First-principles data

| Crystal | Space group | Case | Functional | Result |
|---|---|---|---|---|
| ZrTi2SnSe8 | C2/m | neutral Se vacancy (next to 1 Sn, 1 Ti and 1 Zr), 36-atom cell | LDA | DOS within ~0.4 eV of EF 0.288 states/eV per atom |
| As2Nb5P4Ta | Cm | neutral arsenic-site vacancy (site 2 of 2), supercell size: 36 atoms, reference: pure elements | PET-MAD-S 1.6 (machine-learned potential) | formation energy 3.73 eV |